Crystal	Functional	Remark	Result
CaF₂(110)/ZnTe(110)	r2SCAN+rVV10	-	work of separation 0.28 J/m²; shortest distance across 1.98 Å; interface dipole -1.01 eV
RuAl(110)/CrB-type TaB(101) interface	r2SCAN+rVV10	-	work of separation 4.22 J/m²; work of adhesion (at most twice the metal's surface energy) 4.22 J/m²; contact angle 56 degrees; spacing 1.79 Å
Ti₉Se₂(010)/RuGe(100)	r2SCAN+rVV10	this method failed a lab check: work of separation	work of separation 2.94 J/m²
CdSnP₂(110)/AlInP₂(112) [zincblende (110)], fit 3	r2SCAN+rVV10	-	work of separation 1.78 J/m²; shortest distance across 2.34 Å; interface dipole 0.00 eV
CuSe₂(010)/Ba₃SiO₅(112)	r2SCAN+rVV10	this method failed a lab check: work of separation	work of separation 0.48 J/m²
SrBi₂Ta₂O₉(110)/InGaO₃(0001)	r2SCAN+rVV10	-	work of separation 1.65 J/m²; shortest distance across 1.86 Å; interface dipole -0.42 eV
Pd₂Si(0001)/Cs₂TeBr₆(111)	r2SCAN+rVV10	this method failed a lab check: work of separation	work of separation 0.58 J/m²
Pn-3m Cu2O(110) on R-3m KPrS2(10-14)	r2SCAN+rVV10	-	work of separation 1.43 J/m²; shortest distance across 2.08 Å; interface dipole 0.62 eV
As(0001)/Cu₃Al(001)	r2SCAN+rVV10	-	work of separation 1.01 J/m²; shortest distance across 2.34 Å; contact potential -0.32 eV
Sn(100) on NiSi(210) (MnP structure)	r2SCAN+rVV10	-	work of separation 1.73 J/m²; work of adhesion (at most twice the metal's surface energy) 1.19 J/m²; contact angle 0 degrees; spacing 1.63 Å
LaSn₃(110)/MgB₇(010)	r2SCAN+rVV10	this method failed a lab check: work of separation	work of separation 1.96 J/m²
Au(111)/rock salt-type NaCl(001) interface	r2SCAN+rVV10	this method failed a lab check: a work of adhesion's change between two substrates	work of separation 0.40 J/m²; work of adhesion (at most twice the metal's surface energy) 0.40 J/m²; contact angle 132 degrees
LaCu₂(101̄0)/InSb(110)	r2SCAN+rVV10	this method failed a lab check: work of separation	work of separation 1.86 J/m²
TiIr₃(100)/BaWO₄(001)	r2SCAN+rVV10	this method failed a lab check: work of separation	work of separation 1.81 J/m²
BiO₂(100)/InGaP₂(112) [zincblende (110)]	r2SCAN+rVV10	-	work of separation 1.14 J/m²; shortest distance across 1.57 Å; interface dipole -0.71 eV
NiAl(110)/MgGeP₂(101)	r2SCAN+rVV10	this method failed a lab check: work of separation	work of separation 1.50 J/m²
PtO₂(110)/CuCl(110)	r2SCAN+rVV10	-	work of separation 1.17 J/m²; shortest distance across 1.86 Å; interface dipole 2.35 eV
CdCN₂(112̄0)/perovskite CaSnO₃(001)	r2SCAN+rVV10	-	work of separation 1.32 J/m²; shortest distance across 2.07 Å; interface dipole -0.79 eV
SrPd₂(111)/Ta₂N(0001)	r2SCAN+rVV10	-	work of separation 2.99 J/m²; shortest distance across 2.72 Å; contact potential -1.85 eV
Zr₂InN(0001)/rhombohedral Ga₂O₃(0001)	r2SCAN+rVV10	this method failed a lab check: work of separation	work of separation 2.30 J/m²
CaNb₂O₄(100)/Cu₂ZnGeTe₄(100)	r2SCAN+rVV10	-	work of separation 1.22 J/m²; shortest distance across 2.64 Å
P4/mbm Nb3B2(100) on P212121 KAs(001)	r2SCAN+rVV10	this method failed a lab check: work of separation	work of separation 2.08 J/m²
KCl(100)/Ag₃PO₄(100)	r2SCAN+rVV10	-	work of separation 0.63 J/m²; shortest distance across 2.52 Å; interface dipole -1.71 eV
Pm-3m FeRh(110) on Pm-3m YPt3(110)	r2SCAN+rVV10	-	work of separation 4.51 J/m²; shortest distance across 2.49 Å; contact potential 0.09 eV